delta-molybdenum mononitride (#186), +0.75% (0001) biaxial strain | PBEsol | density of states within about 0.4 eV of the Fermi level 0.394 states/eV per atom | energy relative to the unstrained cell 1.859 meV/atom | mean in-plane stress, positive in tension 4.747 GPa
hexagonal AgAl (#187), +2.4% (0001) biaxial strain | PBE | density of states within about 0.2 eV of the Fermi level 0.271 states/eV per atom | mean Fermi velocity 9.719 10⁵ m/s | energy relative to the unstrained cell 8.506 meV/atom | mean in-plane stress, positive in tension 3.102 GPa
monoclinic ordered SnS0.375Se0.375Te0.25 (#6), under uniaxial strain of -1.5% in the [100] direction | rev-vdW-DF2 | longest distance from Se to its first shell of neighbours 2.841 Å | mean transverse strain 0.437 %
K2AgMnF6 (Fm-3m) | PBEsol | volume 15.3 Å³ per atom
tetragonal ordered Hf0.25Zr0.5Ti0.25O2 (#121) | HSE06 | calculated smallest direct gap 5.179 eV
orthorhombic Cd3MnTe4 (#25), (001) biaxial strain, ε_∥ = +4.5%, ε_⊥ = 0 | r2SCAN | hole mass (harmonic mean over directions) 0.286 m_e | largest spin moment on one atom 4.500 μB | energy relative to the unstrained cell 33.84 meV/atom | mean in-plane stress, positive in tension 3.205 GPa
TaNbCN (Pmm2), +2% uniaxial strain along [010] | PET-OMat-S (machine-learned potential) | volume 11.5 Å³ per atom
cubic In3La (#221) | PET-OMAD-S (machine-learned potential) | bulk modulus 58 GPa
rhombohedral Y2Sc5N7 (#166), +2% (0001) biaxial strain | LDA | lattice constant a 3.281 Å | lattice constant c 54.61 Å | density 4.897 g/cm³ | mean distance to the nearest neighbour 2.285 Å | shortest distance from Y to its first shell of neighbours 2.365 Å | longest distance from Y to its first shell of neighbours 2.365 Å
rhombohedral Ni2H (#166), under uniaxial strain of +0.5% in the [0001] direction | PBE | magnetic moment 0.14 μB per atom
Mo4FeCoB4 (P4/m), +2% biaxial strain in the (110) plane, other dimensions held | PW91 | density of states within about 0.2 eV of the Fermi level 0.577 states/eV per atom | spin polarisation near the Fermi level -15.06 % | largest spin moment on one atom 1.932 μB
tetragonal W7Nb (#115), under uniaxial strain of +1.6% in the [100] direction | LAK | volume 16.8 Å³ per atom
Cs2TiBrI5 (I4mm) | PET-OMAD-S (machine-learned potential) | volume 39.3 Å³ per atom
LaAu (Cmcm), +2.25% shear strain between [100] and [001] | r2SCAN | density of states within about 0.2 eV of the Fermi level 0.671 states/eV per atom | mean Fermi velocity 4.765 10⁵ m/s | energy relative to the unstrained cell 1.012 meV/atom | shear stress 0.569 GPa
orthorhombic HfV4N5 (#71), at the lattice parameters of HfTi4N5 | LDA | calculated band gap 0.00 eV
boron nitride, sheet, both in-plane lattice constants changed by +2.25% | PBEsol | energy relative to the unstrained cell 28.82 meV/atom | mean in-plane stress, positive in tension 7.275 N/m